Formula, Symmetry, System, Functional, Result
Mg3Cu3S4Te2, P3m1, -, MACE-MPA-0 (machine-learned potential), shear modulus (Hill average) 10.32 GPa; Young's modulus (Hill average) 28.71 GPa; elastic constant C11 60.28 GPa; elastic constant C12 42.00 GPa; elastic constant C13 27.01 GPa; elastic constant C33 81.82 GPa
SnTeH2, R-3m, -, rSCAN, computed band gap 0.00 eV
indium gold antimonide InAu2Sb, R-3m, +1.6% uniaxial strain along [1-100], r2SCAN meta-GGA, mean transverse strain -0.738 %
TaNb3S8, C2/m, -, vdW-DF3-opt2, density of states within about 0.4 eV of the Fermi level 0.501 states/eV per atom
zinc-blende MgSe, F-43m, +2.4% biaxial strain in the (111) plane, TM, volume 26.6 Å³/atom
intermetallic Co2FeAl, P4/mmm, -, DFT (PBEsol), density of states within about 0.2 eV of the Fermi level 0.402 states/eV per atom; mean Fermi velocity 3.948 10⁵ m/s; spin polarisation near the Fermi level 16.91 %; shear modulus (Hill average) 107.1 GPa; Young's modulus (Hill average) 273.6 GPa; elastic constant C11 372.1 GPa
intermetallic BaCa5Sr3Mg3, Cmm2, -, PET-MAD-S 1.6 (machine-learned potential), shear modulus (Hill average) 9.32 GPa; Young's modulus (Hill average) 23.52 GPa; highest zone-centre vibration of the computed cell 179.0 cm⁻¹; energy of mixing from Ba2SrMg and Ca2SrMg in the P4/mmm structure 7.450 meV/atom; Poisson's ratio (Hill average) 0.262; longitudinal speed of sound in a polycrystal 3.624 km/s
intermetallic Ir2NiAgAl4, Cmmm, -, HSE06 hybrid DFT, volume 13.6 Å³/atom
Ga3Al2P4N, R3m, -, DFT-LDA, computed band gap 0.00 eV
intermetallic InZn, Fd-3m, -, TPSS, density of states within about 0.2 eV of the Fermi level 0.382 states/eV per atom
BiRhCl6, C2, -, rVV10, mean electron mass 1.45 m_e
beryllium zinc telluride BeZn3Te4, P-43m, +0.75% biaxial strain in the (111) plane, r2SCAN meta-GGA, "energy relative to the unstrained cell 1.073 meV/atom; mean in-plane stress, positive in tension 0.834 GPa"